DFT results

DFT (PBEsol) run on polar orthorhombic HfO2 (space group 29) with cation-site La at 6.25% and compensating O vacancies on 1.56% of the O sublattice, one Hf30La2O63 quasi-random supercell as a single-domain (111) film, equibiaxial strain of +3%, Voigt axes set with 1 on the long axis and 3 on the polarization vector counted from the fluorite structure (remark: not checked against measurements) finished: e33 = -2.48 C m⁻², e31 = -4.55 C m⁻², e32 = -3.02 C m⁻², e15 = -0.67 C m⁻², e24 = 0.64 C m⁻²
DFT (PBEsol) run on polar orthorhombic (Pca21) HfO2 with Al on 3.12% of the cation sites and P on 3.12% of the cation sites, stress-free, one Hf30AlPO64 SQS, monodomain, 1 = long axis, 3 = polarization direction with fluorite as the nonpolar reference (remark: not checked against measurements; a more distorted form of the stress-free polar phase is lower) finished: e33 = -1.36 C m⁻², e31 = -2.08 C m⁻², e32 = -1.61 C m⁻², e15 = -0.29 C m⁻², e24 = 0.78 C m⁻²
r²SCAN+rVV10 run on polar orthorhombic ZrO2 (space group 29) with cation-site Ca at 6.25% and compensating O vacancies on 3.12% of the O sublattice, one Zr30Ca2O62 quasi-random supercell as a single-domain (111) film, equibiaxial strain of 0%, Voigt axes set with 1 on the long axis and 3 on the polarization vector counted from the fluorite structure (remark: not checked against measurements; the polar phase is strongly distorted) finished: e33 = 0.36 C m⁻², e31 = 1.08 C m⁻², e32 = -0.93 C m⁻², e15 = 0.20 C m⁻², e24 = 0.86 C m⁻²